Calculated properties

a-InGaZnO<sub>4</sub> (low density, 5.24 g/cc), In atom (with a share of the trapped electrons; neighbours O at 2.12, 2.27 and 2.35 Å; nearest metal Zn at 3.06 Å; 4.08 Å from the defect) at interstitial H (charge -1; as a hydroxyl; nearest metals Ga at 2.4 Å, Zn at 2.8 Å, In at 2.9 Å, Ga at 3.0 Å and Ga at 3.2 Å) | DFT-r2SCAN (remark: a learned potential made the glass; it may ionize in a larger cell; metals trap two of the electrons, and in HSE06 such forms are almost never as stable as charge +1; includes a lasting rearrangement of the glass) | increase in s-electron count within the atomic sphere relative to the same atom without the defect 0.28
amorphous mixed oxide of indium, gallium and zinc in the atomic proportions 1:1:4, Zn atom (with a share of the trapped electrons; neighbours O at 1.96, 2.00 and 2.08 Å; nearest metal Zn at 2.58 Å; 5.12 Å from the defect) at interstitial H (charge -1; as a hydroxyl; nearest metals Zn at 2.5 Å, In at 2.5 Å, Zn at 2.6 Å, Zn at 2.6 Å and In at 2.7 Å) | DFT-r2SCAN (remark: a learned potential made the glass; it may ionize in a larger cell; metals trap two of the electrons, and in HSE06 such forms are almost never as stable as charge +1; includes a lasting rearrangement of the glass) | increase in s-electron count within the atomic sphere relative to the same atom without the defect 0.06
amorphous In-Zn oxide (In:Zn = 1:5), Zn atom (with a share of the trapped electrons; neighbours O at 1.96 and 1.96 Å; nearest metal Zn at 2.47 Å; 1.36 Å from the defect) at an O vacancy (charge 0; the missing O was bonded to 4 Zn; nearest metals Zn at 1.4 Å, Zn at 1.7 Å, Zn at 2.1 Å, Zn at 2.5 Å and Zn at 3.6 Å) | DFT-r2SCAN (remark: a learned potential made the glass) | increase in s-electron count within the atomic sphere relative to the same atom without the defect 0.11
amorphous mixed oxide of indium, gallium and zinc in the atomic proportions 4:2:3, In atom (with a share of the trapped electrons; neighbours O at 2.06, 2.24 and 2.29 Å; H at 2.13 Å; nearest metal In at 2.75 Å; 1.7 Å from the defect) at an O vacancy holding one H (charge -1; as H on metal; the missing O was bonded to 3 In; nearest metals In at 1.7 Å, In at 2.1 Å, In at 2.3 Å, Ga at 3.0 Å and Zn at 3.1 Å) | DFT-r2SCAN (remark: a learned potential made the glass; it may ionize in a larger cell; metals trap two of the electrons, and in HSE06 such forms are almost never as stable as charge +1) | increase in s-electron count within the atomic sphere relative to the same atom without the defect 0.15